First-principles data

crystal, system, method, r(Si–O_leaving) [Å]
the intermediate in the aqueous cleavage of the Si-O bond of Si(OH)F2-OSiH3 (a cluster model of SiO2) by OH⁻, "3 further explicit waters, etchant at 1 mol/L, associative path; at this point: adduct", B3LYP-D4/C-PCM, 1.665